Task: estimate the DFT (PBEsol) result for Ru2AgCu5 (No. 156) (ε_[0001] = +1.5%, uniaxial).
Answer: calculated energy gap 0.00 eV

Task: estimate the SevenNet-l3i5 (machine-learned potential) result for NbTiCo10 (R-3).
Answer: C44 53.90 GPa, Poisson's ratio (Voigt–Reuss–Hill average) 0.351, longitudinal wave velocity of the polycrystalline aggregate 5.131 km s⁻¹, S-wave velocity of the polycrystalline material 2.456 km s⁻¹ and Debye temperature ΘD from the average sound velocity 361.1 K